DFT results

aminated (001)-oriented monoclinic HfO$_2$ with surface densities of 3.8 nm⁻² for bridging NH$_2$ and 3.8 nm⁻² for bridging OH, N atom (in F2N; bonded to 2 F, and to N of the surface) of reacted NF3 (split into F2N (on N) and F (on Hf)), adsorption density 0.95 nm⁻² by r2SCAN on r2SCAN+rVV10 geometries (remark: the surface is metastable, as it has a lower form; other products may be lower) => ground-state Bader charge of N 0.57 e